Computed values

- amorphous In-Ga-Zn oxide (In:Ga:Zn = 3:2:1), O atom (bonded to 1 In, 1 Ga and 1 Zn; 3.37 Å from the defect) at an O vacancy (charge 0; the missing O was bonded to 1 In, 1 Ga and 1 Zn; nearest metals Zn at 2.1 Å, In at 2.3 Å, Ga at 2.5 Å, Ga at 2.6 Å and Zn at 3.2 Å): DFT (r2SCAN) (remark: such values missed their lab check; a learned potential made the glass) quadrupole coupling C_Q of ¹⁷O 4.92 MHz, field-gradient asymmetry η 0.58
- hydroxylated cubic bixbyite In2O3(111) with 3.4 bridging OH groups per nm², reaction OH* + NH3 → NH2* + H2O (surface group's replacement), surface cell area 1.78 nm²: r²SCAN+rVV10 Bader charge of the reacting O atom at the transition state -1.25 e, Bader charge of the reacting N atom at the transition state -1.25 e, Bader charge of the reacting H atom at the transition state 0.60 e
- the aqueous oxidation of the Ge-Ge bond of GeH(GeH3)(OH)-GeH3 (a cluster model of germanium) by H2O2 with HCl, 3 further explicit waters, etchant at 1 mol/L, its parts already together, multistep oxidation: ωB97M-V/SMD//B3LYP-D4 (remark: this method missed its lab check) electronic energy of the reactant complex relative to the separated reactants -55.9 kJ/mol, electronic energy of the first intermediate relative to the separated reactants (adduct) -50.4 kJ/mol, electronic energy of the second transition state relative to the separated reactants (H transfer) -17.5 kJ/mol, electronic energy of the second intermediate relative to the separated reactants (adduct) -17.8 kJ/mol, electronic energy of the third transition state relative to the separated reactants (2 Ge-O bonds form, Ge-Ge breaks, O-O breaks and H transfer) 72.2 kJ/mol, electronic energy of the product complex relative to the separated reactants -428.1 kJ/mol
- CN adsorbed on the Rh(100) surface: rev-vdW-DF2 net Bader charge on the adsorbate -0.66 e, work function change on adsorption (one adsorbate per 1.16 nm²) 0.17 eV, highest harmonic wavenumber of the adsorbate 1428 cm-1